Calculations on adsorbed CH$_{3}$CHCH$_{2}$ on Si–Ti-terminated C54-TiSi$_{2}$(131) (lattice constants ordered a < b < c) with rev-vdW-DF2 yield an adsorption-induced change in zero-point energy of 0.04 eV, a net charge of the adsorbed species by Bader analysis of -1.27 e, a work function change upon adsorption at one adsorbate per 1.11 nm² of -0.32 eV and a highest harmonic wavenumber of the adsorbate of 2995 cm-1.

Calculations on a HI surface species on tetragonal MoSi$_{2}$(110) with Mo and Si in the outermost layer with rev-vdW-DF2 yield an adsorption-induced change in zero-point energy of 0.03 eV, a net charge of the adsorbed species by Bader analysis of 0.02 e, a work function change upon adsorption at one adsorbate per 1.25 nm² of -0.31 eV and a highest harmonic wavenumber of the adsorbate of 1947 cm-1.

Calculations on Ni(Me-amd)2 adsorbed on Al-terminated Ni2Al3(10-11) (Me-amd: N,N'-dimethylacetamidinate) with rev-vdW-DF2 (remark: some starts fell apart, so it may be short-lived) yield an adsorption-induced change in zero-point energy of 0.05 eV, a net charge of the adsorbed species by Bader analysis of -3.00 e, a work function change upon adsorption at one adsorbate per 1.93 nm² of -1.07 eV and a highest harmonic wavenumber of the adsorbate of 3056 cm-1.

With rev-vdW-DF2, we obtain for cyclo-C(CH$_{2}$CH$_{3}$)CH$_{2}$CH$_{2}$CH$_{2}$CH adsorbed on the Al/Ru-terminated RuAl(110) surface an adsorption-induced change in zero-point energy of -0.05 eV, a net charge of the adsorbed species by Bader analysis of -0.32 e, a work function change upon adsorption at one adsorbate per 1.01 nm² of -0.87 eV and a highest harmonic wavenumber of the adsorbate of 3019 cm-1.

Calculations on adsorbed AlI$_{3}$ on the Al-terminated ZrAl$_{3}$(110) slab in the D0₂₃ structure with rev-vdW-DF2 (remark: some starts fell apart, so it may be short-lived) yield an adsorption-induced change in zero-point energy of 0 eV, a net charge of the adsorbed species by Bader analysis of -1.17 e, a work function change upon adsorption at one adsorbate per 1.47 nm² of 0.32 eV and a highest harmonic wavenumber of the adsorbate of 270 cm-1.

With rev-vdW-DF2, we obtain for CH$_{3}$CHCH$_{2}$ surface species on a Mo$_{5}$Si$_{3}$(110) slab with silicon termination an adsorption-induced change in zero-point energy of 0.06 eV, a net charge of the adsorbed species by Bader analysis of -1.15 e, a work function change upon adsorption at one adsorbate per 1.01 nm² of -0.48 eV and a highest harmonic wavenumber of the adsorbate of 2998 cm-1.

With rev-vdW-DF2, we obtain for CH3CCH adsorbed on Al/Cu-terminated η2-CuAl(001) (axes b < c < a) an adsorption-induced change in zero-point energy of 0.05 eV, a net charge of the adsorbed species by Bader analysis of -1.38 e, a work function change upon adsorption at one adsorbate per 1.23 nm² of 0.16 eV and a highest harmonic wavenumber of the adsorbate of 2971 cm-1.

Calculations on AlH(CH3)Cl adsorbed on Al/Cu-terminated θ-CuAl2(101) with rev-vdW-DF2 yield an adsorption-induced change in zero-point energy of 0.04 eV, a net charge of the adsorbed species by Bader analysis of -0.36 e, a work function change upon adsorption at one adsorbate per 1.41 nm² of -0.01 eV and a highest harmonic wavenumber of the adsorbate of 3020 cm-1.

Calculations on Pt(111) with adsorbed CF$_{4}$ with rev-vdW-DF2 yield an adsorption-induced change in zero-point energy of 0.02 eV, a net charge of the adsorbed species by Bader analysis of -0.03 e, a work function change upon adsorption at one adsorbate per 1.29 nm² of -0.07 eV and a highest harmonic wavenumber of the adsorbate of 1187 cm-1.

Calculations on Ir(100) with adsorbed Ir(CH$_{2}$CHCH$_{2}$)(CO)$_{3}$ with rev-vdW-DF2 yield an adsorption-induced change in zero-point energy of -0.01 eV, a net charge of the adsorbed species by Bader analysis of -0.25 e, a work function change upon adsorption at one adsorbate per 1.86 nm² of -0.13 eV and a highest harmonic wavenumber of the adsorbate of 3059 cm-1.